Compound & System & Functional & Remark & ¹⁷O quadrupolar coupling constant C_Q [MHz] \\
\hline
amorphous InGaZnO4 (cooled at 3 K/ps) & O atom (bonded to 2 In and 2 Ga at 1.88 to 2.41 Å), defect-free, quenched sample 7 & r²SCAN with semicore states & such values missed their lab check; a learned potential made the glass & -3.96 \\